First-principles data

O diffusion along the (10-11)[1-210] symmetric tilt grain boundary in hcp Ti by DFT-r2SCAN (remark: this method missed its lab check) -> energy of the substitutional O above the most stable state of O there 2.01 eV, energy of the interstitial O above the most stable state of O there 0.00 eV